wurtzite-type AlN with lanthanum substituted on 16.7% of the cation sites, (0001) film, +2% biaxial strain, one Al₄₀La₈N₄₈ SQS
functional: r2SCAN+rVV10
remark: not checked against measurements
c-axis longitudinal acoustic velocity with piezoelectric stiffening: 8.56 km/s

wurtzite AlN with Gd on 8.33% of the cation sites, stress-free, one quasi-random Al44Gd4N48 cell
functional: DFT-LDA
c-axis longitudinal acoustic velocity with piezoelectric stiffening: 9.41 km/s

wurtzite-structure ZnO containing 8.33 at.% lithium and 8.33 at.% scandium relative to total cations, no applied stress, one SQS realization with cell contents Zn₄₀Li₄Sc₄O₄₈
functional: r2SCAN+rVV10
remark: not checked against measurements
c-axis longitudinal acoustic velocity with piezoelectric stiffening: 5.74 km/s

wurtzite GaN with Dy on 25% of the cation sites, stress-free, one quasi-random Ga36Dy12N48 cell
functional: HSE06 hybrid DFT
remark: not checked against measurements
c-axis longitudinal acoustic velocity with piezoelectric stiffening: 6.28 km/s